Computed values

TASK predicts that Fr4AuBr3 (Cmmm) has a strong optical absorption onset E$_{onset}$ at 10 μm⁻¹ of 5.433 eV, a reflectance R at λ = 589 nm of 5.449 %, a refractive index at a wavelength of 589 nm of 1.609, an extinction coefficient at 589 nm of 0.000, a refractive index at a wavelength of 193 nm of 1.486 and an extinction coefficient at 193 nm of 0.784.

DFT-r2SCAN gives NaBrF2 (R-3m) (-3.6% biaxial strain in the (0001) plane, other dimensions held) a strong optical absorption onset E$_{onset}$ at 10 μm⁻¹ of 5.432 eV, a reflectance R at λ = 589 nm of 6.863 %, a refractive index at a wavelength of 589 nm of 1.710, an extinction coefficient at 589 nm of 0.001, a refractive index at a wavelength of 193 nm of 2.763 and an extinction coefficient at 193 nm of 1.179.